First-principles data

HfTeSe [P3m1], temperature: 300, bands: hse06; Boltzmann transport with scattering in proportion to the density of states (r²SCAN's bands fitted to HSE06's, with spin-orbit coupling); Seebeck coefficient α (no doping, 300 K, 1/τ ∝ DOS) 227 μV/K
tetragonal AgCdAuGeTe4 [I-4, No. 82], temperature: 300, bands: hse06; Boltzmann transport with scattering in proportion to the density of states (r²SCAN's bands fitted to HSE06's, with spin-orbit coupling); Seebeck coefficient α (no doping, 300 K, 1/τ ∝ DOS) -116 μV/K
orthorhombic Ca2La3GeAs2N [Cmcm, No. 63], temperature: 300, bands: hse06; Boltzmann transport with scattering in proportion to the density of states (r²SCAN's bands fitted to HSE06's, with spin-orbit coupling); Seebeck coefficient α (no doping, 300 K, 1/τ ∝ DOS) 1 μV/K
rhombohedral HgCdTeSe [R3m, No. 160], temperature: 300, bands: hse06; Boltzmann transport with scattering in proportion to the density of states (r²SCAN's bands fitted to HSE06's, with spin-orbit coupling); Seebeck coefficient α (no doping, 300 K, 1/τ ∝ DOS) -129 μV/K